Calculated properties

## TiN(100) (clean surface), bis(tert-butylimido)bis(dimethylamido)molybdenum adsorbed on a full inhibitor layer of butanal (bound by butanal → C4H7O* + ½ H2; 5.6 per nm²), less one molecule per cell,, 1.78 nm² cell
r2SCAN+rVV10 results
smallest separation between an Mo atom of the molecule and an H atom of an inhibitor: 3.34 Å
precursor Mo height above the top non-hydrogen atom of the undisturbed layer: 2.3 Å
Q$_{Bader}$(adsorbate): 0.01 e